Q: What does r2SCAN give for Fe8 Ga1 in R-3?
A: The enthalpy of formation is -0.1 eV/atom.

Task: estimate the rev-vdW-DF2 result for BaCuSi in P63/mmc.
Answer: enthalpy of formation -0.3 eV/atom

Task: estimate the PBEsol result for Li3CdIn in R3m.
Answer: enthalpy of formation -0.3 eV/atom

Task: estimate the r2SCAN result for Cu5 Ga1 Sc2 Zn2 in R-3m (spin-restricted).
Answer: enthalpy of formation -0.3 eV/atom